Calculated properties

α-germanium(II) selenide [Pnma], boron-for-germanium substitution (B<sub>Ge</sub>) by r²SCAN+rVV10 → nearest-neighbor B-Se distance (charge state +1) 1.95 Å, off-centre displacement of the B atom at charge +1 1.11 Å, nearest-neighbor B-Se distance (charge state -1) 2.02 Å, off-centre displacement of the B atom at charge -1 1.66 Å
cristobalite-like GeSe2 [I-42d], interstitial B by HSE06 hybrid DFT → nearest-neighbor B-Se distance (charge state 0) 1.90 Å, nearest-neighbor B-Se distance (charge state -1) 1.90 Å